First-principles data

Compound & Space group & Functional & Result \\
\hline
Ba$_2$RhPt$_4$Sb$_3$ & P$\bar{4}$m2 & r²SCAN with spin–orbit coupling & magnetocrystalline anisotropy K -1.04 MJ/m³; magnetic anisotropy energy (MAE) -1.5 meV per magnetic atom \\
HfS$_3$ & P2$_1$/m & HSE06 with spin–orbit coupling & carrier concentration n = p in the undoped material at 900 K 1e+15 per cm³ \\
Tl$_2$CuBr$_4$ & P4/mmm & r²SCAN+rVV10 shifted to the HSE06 gap & α at 589 nm (direct transitions only) 7.7 per μm \\
Sc3CrS6 & R-3 & r²SCAN with spin–orbit coupling & Cr orbital moment for magnetization along the c axis -0.019 μB; orbital moment of Cr for a-axis magnetisation -0.017 μB \\